First-principles data

At the RPBE level, F at the grain boundary of a Σ13 (510)[001] symmetric tilt bicrystal of bcc Mo (GB solute coverage = 1.32 atoms nm⁻²) (remark: the same calculation in r2SCAN missed its lab check) shows a segregation energy at the most stable site, relative to the most stable site in bulk Mo (negative = bound) of -2.70 eV.